Simulation summary

According to one-shot HSE06 on r2SCAN+rVV10 orbitals and geometries, a free-standing (101) film of 6 cation layers cut from tetragonal (P42/nmc) Hf0.5Zr0.5O2 (indexed on a 3.6 × 3.6 × 5.2 Å cell, Hf and Zr in alternate planes, with 2 H2O taken up on each face, doped with 1 La for Hf and 1 interstitial H per 45 Å² cell, dopants in the outermost cation layer at the face with the higher vacuum level before doping) (remark: not checked against measurements) has a solution energy (taking up hexagonal La2O3 and H2O and giving off monoclinic HfO2) of -1.577 eV per La.
At the one-shot HSE06 on r2SCAN+rVV10 orbitals and geometries level, a substrate-free ZrO₂ film 6 cation layers thick, cut parallel to the (101) plane of the tetragonal P42/nmc crystal ((hkl) on the 3.6 × 3.6 × 5.2 Å cell, 2 H₂O taken up per face, 2 La replacing Zr plus 1 O vacancy per 45 Å² in-plane cell, dopants in the mid-film layers) (remark: not checked against measurements) shows a solution energy (taking up hexagonal La2O3 and giving off monoclinic ZrO2) of -0.019 eV per La.
At the PBEsol on r2SCAN+rVV10 geometries level, a free-standing (101) film of 6 cation layers cut from anatase (I41/amd) TiO2 (2×1 cell, bare, doped with 1 La for Ti and 1 F for O per 39 Å² cell, dopants in the middle layers) (remark: not checked against measurements) shows a solution energy (taking up hexagonal La2O3 and HF and giving off rutile TiO2 and H2O) of 0.864 eV per La and a magnitude of the change on doping in the vacuum-level step of 0.04 eV.
According to PBEsol on r2SCAN+rVV10 geometries, an isolated slab with 6 metal-atom layers built from bulk P21/c HfO₂ in the (1̄11) orientation (each face with 2 H₂O taken up, 2 La-for-Hf substitution plus 1 O vacancy per 44 Å² cell, dopants at the surface) (remark: not checked against measurements; includes a lasting rearrangement of the host) has a solution energy (taking up hexagonal La2O3 and giving off monoclinic HfO2) of -0.174 eV per La.
At the r2SCAN+rVV10 level, an unsupported (101̄0) nanosheet of 6 cation layers taken from the wurtzite polymorph of AlN (P6_3mc) (3×2, bare, 1 La for Al per cell (92 Å²), dopants in the middle layers of the film) (remark: not checked against measurements) shows a solution energy (taking up rock-salt LaN and giving off wurtzite AlN) of 3.036 eV per La and a magnitude of the change on doping in the vacuum-level step of 0.11 eV.